Calculated properties

Calculations on the first intermediate in the aqueous cleavage of the Si-N bond of Si(NHSiH3)(NH2)2-NH2 (a cluster model of silicon nitride) by HF with H3O⁺ (3 further explicit waters, etchant at 1 mol/L, its parts already together, associative path; at this point: adduct) with B3LYP-D4/C-PCM yield a length of the Si–N bond to the leaving group of 1.698 angstrom, a new-bond length d(Si–O) of 1.876 angstrom and a ∠(new ligand–central atom–leaving group) of 90 degrees. With r2SCAN+rVV10, we obtain for the reaction Si-N + CH3OH → Si-OCH3 + H-N of one molecule with one Si-N bond in hydrogenated amorphous silicon nitride (SiN:H) with 20% H (modelled as Si44N62H26) (at one 1.76 Å bond picked as typical, with the attacked Si bonded to 4 N, and the leaving N to 3 Si at angles of 120° and 122° to the bond, at the transition state) (remark: the glass is a bond-switching model; the highest of 2 saddles; the attacked bond doesn't fully break; a higher saddle may lie on the way) a Bader atomic charge Q of the attacked silicon centre of 3.09 e, a leaving N Bader charge of -2.06 e, a Bader charge of the molecule-derived O of -1.32 e and a Bader charge q(H) of the transferred atom of 0.48 e. Calculations on a freestanding anatase (I41/amd) TiO2 (112) slab with 6 cation layers (with 1 × (O replaced by 2 Cl) on each face per 29 Å² cell) with r2SCAN+rVV10 (remark: not checked against measurements; these methods wrongly put other TiO2 phases below rutile) yield an energy relative to the bulk rutile (P42/mnm) phase and free HCl and H2O at 0 K of 192.6 meV per cation and a parent-crystal energy referenced to the bulk P42/mnm rutile phase of -4.3 meV per cation. Calculations on Ba_Sc in Al7 N8 Sc1 (Cm, monoclinic) (an ordered alloy) with r²SCAN (remark: the spin is unsure) yield a number of unpaired spins in charge state +2 of 3, a number of unpaired spins in charge state +1 of 2, a number of unpaired spins in charge state 0 of 1, a number of unpaired spins in charge state -1 of 0.0, a local magnetic moment on the Ba atom in charge state +2, within its PAW sphere of 0.15 Bohr magnetons and a local magnetic moment on the Ba atom in charge state +1, within its PAW sphere of 0.12 Bohr magnetons. With HSE06 on r2SCAN+rVV10 geometries, we obtain for HfO2 in the tetragonal P42/nmc structure with La replacing 12.5% of the cations and F replacing 6.25% of the anions (stress-free, one quasi-random Hf28La4O60F4 cell) (remark: the same calculation in r2SCAN+rVV10 missed its lab check; the tetragonal cell is distorted, and is tetragonal only on average) a total energy difference with respect to the polar Pca2_1 polymorph of 14.4 meV per formula unit. Calculations on an O atom (bonded to 1 In, 1 Ga and 1 Zn; 3.84 Å from the defect) at interstitial H (charge -1; as H on metal; nearest metals Zn at 1.7 Å, In at 1.9 Å, Zn at 3.0 Å, Ga at 3.3 Å and Ga at 3.5 Å) in low-density a-InGaZnO4 (ρ = 5.53 g/cm³) with HSE06 on r2SCAN geometries (remark: such values missed their lab check; a learned potential made the glass; usually not the lowest form at this charge) yield a ¹⁷O QCC (C_Q) of 4.94 MHz. Calculations on Al2 Pt1 (Fm-3m, cubic) (fluorite-type structure, in tension along [100], other stresses relaxed) with GGA-PBEsol (remark: past the first instability in r2SCAN) yield a true tensile stress at 10% strain of 7.79 GPa, a true tensile stress at 12.5% strain of 9.42 GPa, a true tensile stress at 15% strain of 11.4 GPa, a true tensile stress at 17.5% strain of 13.3 GPa, a true tensile stress at 20% strain of 15.5 GPa and a true tensile stress at 22.5% strain of 17.9 GPa. Calculations on polar orthorhombic (Pca21) Hf0.5Zr0.5O2 with Sn on 6.25% of the cation sites ((001) film at -2% biaxial strain, one quasi-random Hf15Zr15Sn2O64 cell, single domain, axis 1 the long one and 3 along the polarization as counted from fluorite) with GGA-PBEsol (remark: not checked against measurements) yield an elastic constant C44 of 90 GPa, an elastic constant C55 of 96 GPa and an elastic constant C66 of 143 GPa. With r²SCAN, we obtain for an O dangling bond (backed by one Si) with added H near the interface of SiO2 on Si0.75Ge0.25(110) strained to Si (5.8 Å into the amorphous SiO2 from interface 1) (remark: one site in one model; a lower structure may be missing; the same calculation in HSE06 missed its lab check) an energy change upon passivation, with atoms supplied by or released as H2 molecules and the Fermi energy at the center of the Si0.75Ge0.25 bandgap (negative when exothermic) of -1.88 eV. With RPBE//r2SCAN+rVV10, we obtain for the etch step *NbOF2 + *F → NbOF3(g) (the Nb is an adatom, and takes F from the terrace) on Nb(110) with 3.3 F per nm² on its terrace (1.23 nm² cell) (remark: not checked against measurements; its electronic state is in doubt) a net reaction energy after product desorption of 1.79 eV, a reaction energy with the products still adsorbed of 0.27 eV, a ΔE_des of the gaseous product of 1.52 eV and a ΔE_reaction (product adsorbed, most stable form found) of 0.09 eV. With r2SCAN-D4//ωB97X-D3(BJ), we obtain for the gas-phase EI fragmentation pathway GeCl3Br + e⁻ → GeCl2Br + Cl⁺ + 2e⁻ (remark: not checked against measurements) an Eth (thermochemical, 0 K) of 16.66 eV. With scalar-relativistic r2SCAN, we obtain for a neutral B atom interacting with a neutral I atom in vacuum (lowest electronic state found) (remark: the basis may hold a barely bound electron too tightly) a HOMO level at 0.15 Å separation of -0.84 eV. With r2SCAN-D4/SMD//B3LYP-D4, we obtain for the aqueous oxidation of the Si-C bond of Si(OH)3-CH2SiH3 (a cluster model of SiC or SiCO) by H2SO5 (3 further explicit waters, etchant at 1 mol/L, its parts already together, multistep oxidation) (remark: this method missed its lab check; the change with temperature is unreliable) a log10 of the per-bond transition state theory rate in s⁻¹ at 80 °C with 1 M preformed etchant complex of -2.1 and a log10 of the per-bond transition state theory rate in s⁻¹ at 130 °C with 1 M preformed etchant complex of -1.5. Calculations on RuO* → Ru* + O* on Ru(0001) with rev-vdW-DF2 (remark: this method puts whole depositions too far uphill) yield a reaction energy at infinite separation of the adsorbed species of -0.51 eV. With r²SCAN, we obtain for the CsCl-type NiAl(110) / 4 atomic planes of Mo2N (fcc metal with ordered N in half of its octahedral holes)(001) / CsCl-type NiAl(110) junction (listed from the bottom up, matched at 3:2:3 surface cells, strained by up to 3.2%, each crystal's close-packed rows turned from the last one's by 11° then 11°) (remark: an idealized interface) an interlayer spacing at the bottom NiAl/Mo2N interface of 2.32 angstrom, a closest Al-N approach between the lower NiAl and the Mo2N of 2.07 angstrom, a closest Al-Mo approach between the lower NiAl and the Mo2N of 2.66 angstrom, a closest Ni-N approach between the lower NiAl and the Mo2N of 3.26 angstrom and a closest Ni-Mo approach between the lower NiAl and the Mo2N of 2.58 angstrom. Calculations on C15 HfW2 (Fd-3m) (r2SCAN structure) with HSE06 + Boltzmann transport with a constant mean free path (remark: not checked against measurements) yield a Δρ⊥/ρ0 (orbital, averaged over three axes, Bλ = 100 T·nm) of 0.75 %, a Δρ⊥/ρ0 (orbital, averaged over three axes, Bλ = 1000 T·nm) of 25 %, an ordinary (orbital) longitudinal magnetoresistance averaged over three axes at a field–mean-free-path product of 100 T nm of 0.12 % and an ordinary (orbital) longitudinal magnetoresistance averaged over three axes at a field–mean-free-path product of 1000 T nm of 4.1 %. With RPBE, we obtain for O-segregated Ir(111)/TiN(001) coincidence interface (one solute atom per 1.02 nm², matched at 16:11 surface cells, rotated by 4.3°, TiN strained by 3.6% and 0.3%) (remark: the same calculation in r2SCAN missed its lab check; an idealized interface, with no sites tried inside the TiN) a ΔW_sep per solute atom (Rice-Wang), solute on the TiN fracture surface, negative for embrittlement of -2.55 eV. Calculations on Zn-Ti co-doped wurtzite GaN with 4.17% Zn and 4.17% Ti on the cation sites (stress-free, one quasi-random Ga44Zn2Ti2N48 cell) with HSE06 on r2SCAN+rVV10 geometries (remark: this method missed its lab check) yield a calculated bandgap (counting any defect levels) of 3.22 eV. Calculations on Mg on Si's site in β-Si3N4 (P63/m) (charge -2, atom: N with 2 Si at 1.65 Å and 1 Mg at 1.94 Å, 1.9 Å from the defect) with r²SCAN yield a QTAIM atomic charge of N in the ground state of -2.29 e and a defect-induced change in the Bader charge on nitrogen of 0.02 e. With r2SCAN-D4//ωB97X-D3(BJ), we obtain for the gas-phase dissociative ionization e⁻ + BMe2(NMe3) → BMe(NMe3) + CH3⁺ + 2 e⁻ (remark: not checked against measurements) an Eth (thermochemical, 0 K) of 13.94 eV. With r2SCAN-D4//PBE0-D3(BJ), we obtain for the gas-phase reaction AlH3(N(CH3)3) → AlH3 + N(CH3)3 (remark: the same calculation in ωB97M-V missed its lab check) a ΔHr(T = 298 K) of 139.1 kJ/mol. With r2SCAN+rVV10, we obtain for InCl3 adsorbed on hydroxylated wurtzite ZnO(0001) with 5.6 bridging OH per nm² (coverage 0.92 per nm², intact) (remark: not checked against measurements; the slab has an unscreened polarization field; counts from the monomer, though the vapour can be largely dimers; a bond of the surface opens) an E_ads (negative for stable adsorption) of -3.66 eV. Calculations on an O atom (bonded to 2 Ga and 1 Zn; 3.22 Å from the defect) at an O vacancy (charge +2; the missing O was bonded to 3 Ga; nearest metals Ga at 1.7 Å, Ga at 1.9 Å, Zn at 3.1 Å, Zn at 3.3 Å and Ga at 3.4 Å) in amorphous phase of In-Ga-Zn-O with 1:3:2 cation stoichiometry with HSE06 on r2SCAN geometries (remark: such values missed their lab check; a learned potential made the glass; includes a lasting rearrangement of the glass) yield a ¹⁷O QCC (C_Q) of 4.03 MHz. Calculations on the reaction Hf(NMe2)* + 3 F* → Hf vacancy + HfF3(NMe2)(g) at a top Hf atom (originally bonded to already come out onto the surface, 6.3 Å from its site, and has 6 F) on fluorinated m-HfO2(-111) with 18.3 F/nm² (in a rebuilt form of the surface, 1.31 nm² cell) with HSE06-D3(BJ)//r2SCAN+rVV10 (remark: not checked against measurements; the surface has many rebuilt forms, and lower ones may exist; the surface is metastable, as it has a lower form) yield an E_des of the etch product of 2.83 eV. Calculations on the reaction Si-N + HF → Si-F + H-N of one molecule with one Si-N bond in hydrogenated amorphous silicon carbonitride (SiCN:H) with 21% H (modelled as Si46N32C26H28) (at one 1.77 Å bond picked for a low transition state, with the attacked Si bonded to 1 H and 3 N, and the leaving N to 3 Si at angles of 113° and 116° to the bond) with r2SCAN on r2SCAN+rVV10 geometries (remark: the same calculation in r2SCAN+rVV10 missed its lab check on reaction energies; the glass is a bond-switching model; this glass's gap and easiest reactions may be those of defects) yield a ΔE_rxn (vs. free molecule + empty glass, negative = favourable) of -1.24 eV. Calculations on neutral loss of CF3 on electron ionization of gaseous Si(CF3)Cl3 (products: SiCl3⁺ + CF3 + 2 e⁻) with B2GP-PLYP-D3(BJ)//ωB97X-D3(BJ) (remark: not checked against measurements) yield an Eth (thermochemical, 0 K) of 11.35 eV. Calculations on the gas-phase DEA reaction e⁻ + RhH → Rh + H⁻ with r2SCAN-D4//ωB97X-D3(BJ) (remark: not checked against measurements; a ground state's spin is unsure; an atom's spin-orbit lowering may be too small) yield an Eth (thermochemical, 0 K) of 2.27 eV. Calculations on Ge–H bond oxidation in GeH(GeH3)2-H (germanium cluster model) by aqueous H2O2 (3 further explicit waters, etchant at 1 mol/L, one-step oxidation) with ωB97M-V/SMD//B3LYP-D4 (remark: this method missed its lab check) yield an electronic energy ΔE of the prereaction complex referenced to the free reactants of -24.2 kJ/mol and a ΔE_elec of the product complex vs. separated reactants of -397.4 kJ/mol. Calculations on the reaction Mo(CH3C(CH2)(CH3)N)((CH3)3CN)* → Mo((CH3)3CN)* + CH3C(CH2)(CH3)N* on Mo/N-terminated β-Mo2N(001) with optB88-vdW//rev-vdW-DF2 (remark: the same calculation in rev-vdW-DF2 missed its lab check; the program warned about an electronic state) yield an activation energy from the adsorbed reactant of 1.55 eV. With CCSD(T)//ωB97X-D3(BJ), we obtain for the gas-phase reaction HfCpCl3 + Si(OH)(NH2)3 → Hf(OSi(NH2)3)Cl3 + CpH (second reactant: a molecular model of a silanol on nitride; surface modeled: silicon nitride) (remark: not checked against measurements; the new group bends back onto the metal, which a surface may not allow) a ΔHr(T = 298 K) of -28.0 kJ/mol. Calculations on Ce_Zr in Hf1 O4 Zr1 (P21, monoclinic) (an ordered alloy) with HSE06 (remark: not checked against measurements) yield a spectral width of the emission at room temperature (h⁺ capture, initial q = -1) of 0.68 eV. Calculations on the gas-phase dissociation GeOI → GeI + O with r2SCAN-D4//ωB97X-D3(BJ) (remark: not checked against measurements) yield a BDE at 0 K of 4.38 eV.